Calculated properties

According to r²SCAN, the (010) facet of monoclinic intermetallic SrRh₂Bi₂ (space group P2₁/m) (d_slab = 9.5 Å) (remark: doubtful: the cells may differ in a second way, such as a distortion that only some of them made, so their differences needn't come from the stated change) has a surface energy of 0.68 J/m².